Calculated properties

According to PBEsol, a neutral V_N center (site 3 of 6) in InAl2N3 [P3m1, #156] (48-atom cell, from the pure elements) has a ΔEf of 1.44 eV. According to MACE-MPA-0 (machine-learned potential), a neutral Cu_i center in HfZr3O8 [Pmm2, #25] (24-atom cell, from the pure elements) has a ΔEf of 4.39 eV. At the r2SCAN level, a neutral V_O center (site 3 of 4) in LaYNb2O8 [C2, #5] (24-atom cell, from the pure elements) shows a ΔEf of 6.34 eV. At the r2SCAN+D3(BJ)-ATM level, a neutral V_Si center in SiSe2 [Ibam, #72] (36-atom cell, Se-rich) (remark: doubtful: it includes the strain energy of another functional's geometry) shows a ΔEf of 2.54 eV. According to PBEsol, a neutral V_Te center in Be4TeO7 [F-43m, #216] (48-atom cell, from the pure elements) has a ΔEf of 14.14 eV. According to SCAN, a neutral O_i center in WTi7N8 [P-3m1, #164] (32-atom cell, from the pure elements) (remark: doubtful: it includes the strain energy of another functional's geometry) has a ΔEf of 0.94 eV. At the PBE level, a neutral V_O center (site 4 of 8) in Ba4FeNiO8 [Pc, #7] (28-atom cell, from the pure elements) shows a ΔEf of 1.25 eV. At the SevenNet-l3i5 (machine-learned potential) level, a neutral Fe-on-Sb antisite in half-Heusler TaFeSb [F-43m] (24-atom cell, from the pure elements) shows a ΔEf of 2.39 eV. According to MACE-MPA-0 (machine-learned potential), a neutral V_S center (site 2 of 2) in Cd5S2SeTe2 [Cm, #8] (30-atom cell, from the pure elements) has a ΔEf of 2.32 eV. At the LAK level, a neutral V_Mg center (site 3 of 3) in Mg7Al [P-6m2, #187] (48-atom cell, Al-rich) (remark: doubtful: it includes the strain energy of another functional's geometry) shows a ΔEf of 0.79 eV. At the PBEsol level, a neutral O vacancy (next to 3 Mg and 1 Zn) in MgZnO2 [Pmn21] (under +2% of biaxial strain in the (001) plane ({0001} on the underlying hexagonal axes), 32-atom cell, from the pure elements) shows a ΔEf of 5.45 eV. According to PBE, a neutral H interstitial in Sr2TiTaO6 [P4/mmm] (30-atom cell, from the pure elements) has a ΔEf of 2.79 eV. According to r2SCAN, a neutral V_Co center in Fe4Co3Pd [Im-3m, #229] (32-atom cell, from the pure elements) (remark: doubtful: it includes the strain energy of another functional's geometry) has a ΔEf of 1.77 eV. According to PBE+D3, a neutral Te vacancy (next to 2 In and 1 Sb) in InSb3Se3Te3 [P1] (30-atom cell, from the pure elements) has a ΔEf of 1.05 eV. According to RPBE, a neutral In_i center in InAlN2 [Pmn2_1, #31] (32-atom cell, from the pure elements) (remark: doubtful: it includes the strain energy of another functional's geometry) has a ΔEf of 7.96 eV. According to PBE, a neutral V_N center (next to 3 Hf and 3 Ti) in HfZrTiN3 [P3m1, #156] (24-atom cell, from the pure elements) has a ΔEf of 2.96 eV. At the PBEsol level, a neutral Al_Si center in SrAlSi [P-6m2, #187] (24-atom cell, from the pure elements) shows a ΔEf of 0.69 eV. At the PBEsol level, a neutral Ta vacancy in TaWMo [I4mm] (27-atom cell, from the pure elements) shows a ΔEf of 5.11 eV. According to SevenNet-l3i5 (machine-learned potential), a neutral S vacancy in Pt2SSe3 [P3m1] (24-atom cell, from the pure elements) (remark: doubtful: it includes the strain energy of another functional's geometry) has a ΔEf of 0.78 eV. According to LDA, a neutral V_Cd center (site 3 of 5) in Cd5SeTe4 [Cm, #8] (30-atom cell, from the pure elements) has a ΔEf of 2.67 eV. According to PBE, a neutral H interstitial in Pd2Si [P31m] (27-atom cell, Pd-rich) has a ΔEf of 0.73 eV. At the PBE level, a neutral H_i center in ZrTi3O8 [C222, #21] (36-atom cell, from the pure elements) shows a ΔEf of 0.37 eV. At the r2SCAN level, a neutral V_Fe center in MgGeFe4O8 [F-43m, #216] (28-atom cell, from the pure elements) (remark: doubtful: it includes the strain energy of another functional's geometry) shows a ΔEf of 3.02 eV. At the PET-OMAD-S+D3(BJ) (machine-learned potential) level, a neutral V_S center (site 3 of 4) in Mo3WS8 [Imm2, #44] (24-atom cell, from the pure elements) shows a ΔEf of 3.56 eV. At the SevenNet-0 (machine-learned potential) level, a neutral Li_i center in SnSiO4 [Cmmm, #65] (24-atom cell, from the pure elements) shows a ΔEf of 0.01 eV. According to PBEsol, a neutral V_N center (site 1 of 8) in GeSi2N4 [Pm, #6] (28-atom cell, from the pure elements) (remark: doubtful) has a ΔEf of 4.17 eV. According to r2SCAN+rVV10, a neutral O_i center in ZrSi5N8 [I-4, #82] (28-atom cell, from the pure elements) (remark: doubtful: it includes the strain energy of another functional's geometry) has a ΔEf of -0.13 eV. At the LDA level, a neutral V_N center (next to 3 Al and 1 Ga) in Ga2AlN3 [P6_3mc, #186] (36-atom cell, from the pure elements) (remark: doubtful: it includes the strain energy of another functional's geometry) shows a ΔEf of 5.82 eV. According to PBEsol, a neutral V_C center in Nb3C2I [P-3m1, #164] (24-atom cell, from the pure elements) has a ΔEf of 1.39 eV. At the r2SCAN level, a neutral V_Te center (next to 2 Mg and 2 Zn) in MgCdZn2Te4 [P-4m2, #115] (32-atom cell, from the pure elements) (remark: doubtful: it includes the strain energy of another functional's geometry) shows a ΔEf of 3.70 eV. At the PBE level, a neutral Si vacancy in LaMn2Si2 [I4/mmm] (25-atom cell, from the pure elements) shows a ΔEf of 3.19 eV. According to LDA, a neutral V_Sr center in Sr2Sc2CAs2 [P-6m2, #187] (28-atom cell, from the pure elements) (remark: doubtful: it includes the strain energy of another functional's geometry) has a ΔEf of 2.86 eV.